{"compound": "InAlSe2", "space_group": "P-1", "method": "PBEsol", "cell volume per atom [Å³/atom]": 26}
{"compound": "HfZrS2Te2", "space_group": "C2/m", "system": "atomically thin sheet, 3 layers", "method": "r2SCAN+D3(BJ)", "cleaving energy [J/m^2]": 0.3}
{"compound": "SrIr2Ge2", "space_group": "I4/mmm", "method": "r2SCAN", "a-axis length [Å]": 4.199, "c [Å]": 10.81, "density [g/cm^3]": 10.76, "mean distance to the closest neighbouring atom [Å]": 2.626, "minimum atomic pair distance r_min [Å]": 2.460}
{"compound": "(110)-oriented ordered YTe0.5Se0.5 surface", "space_group": "P4mm", "system": "5.8 Å film", "method": "WC", "average DOS within approximately ±0.2 eV of the Fermi level [states/eV per atom]": 0.467}
{"compound": "ordered HfS1.5Se0.5", "space_group": "P3m1", "system": "Bi_{Hf} center (site 4 of 4), 1 in 12", "method": "r2SCAN+D3(BJ)", "a-axis length [Å]": 3.681, "c [Å]": 23.98, "doped-site bond distance d_avg, averaged over the 6 nearest neighbours [Å]": 2.790, "relative change in volume per atom [%]": 1.702}
{"compound": "ordered Mg0.5Zn0.5Se", "space_group": "Pmc2_1", "method": "PBEsol", "transverse elastic wave velocity in the polycrystal [km/s]": 2.127, "Debye temperature from elastic wave velocities [K]": 245.9}
{"compound": "ordered ZnS0.5Se0.5", "space_group": "Pmc2_1", "system": "Al_{Zn} center (site 3 of 4), 1 in 16", "method": "PET-OMat-S (machine-learned potential)", "substitution energy [eV]": 0.3}
{"compound": "KNaTaNbO6", "space_group": "Pmmm", "method": "PBEsol", "remark": "doubtful", "mh* (harmonic average over directions) [m_0]": 1.526}
{"compound": "Cs2Fe4Sb3P", "space_group": "Amm2", "method": "PBEsol", "remark": "doubtful: the cell and its end members may not have kept one structure", "enthalpy of mixing ΔH_mix from the I4/mmm end members CsFe2P2 and CsFe2Sb2 [meV atom⁻¹]": 46.93}
{"compound": "(10-10)-oriented Hf3Ti3Ge2Si surface", "space_group": "P-62m", "system": "6.0 Å film", "method": "PET-OMat-S (machine-learned potential)", "surface formation energy [J/m^2]": 2.0}
{"compound": "NbNi4Al5", "space_group": "P4/mmm", "method": "r2SCAN", "a-axis length [Å]": 2.855, "c [Å]": 15.58, "density [g/cm^3]": 6.051, "mean distance to the closest neighbouring atom [Å]": 2.512, "minimum atomic pair distance r_min [Å]": 2.468}
{"compound": "C11b Cr2Al", "system": "Lu_{Cr} center, 1 in 18", "method": "MS1", "substitution energy [eV]": 2.6}
{"compound": "ordered GaP0.375As0.625", "space_group": "P2", "method": "evGW0@r2SCAN", "remark": "doubtful: the step to a band edge, which was taken from another method's bands, may not hold here", "computed maximum bandgap in the neighbourhood of the Fermi energy [eV]": 1.606, "computed E_LUMO − E_HOMO [eV]": 1.606}
{"compound": "(001)-oriented LiPoO2Br surface", "space_group": "P2_1/m", "system": "14.3 Å film", "method": "HISS", "computed band-gap energy [eV]": 3.2}
{"compound": "VMoO5", "space_group": "P4/n", "system": "F_{O} center (1-fold site), 5% F", "method": "HSE06+D3", "a-axis length [Å]": 6.695, "c [Å]": 4.183, "average distance from the dopant site to its nearest neighbor [Å]": 1.935, "relative change in volume per atom [%]": -3.490}
{"compound": "Mg2Cd2S3Se", "space_group": "Cm", "system": "(010) surface, 8.2 Å film", "method": "LDA", "ionization energy [eV]": 6.2}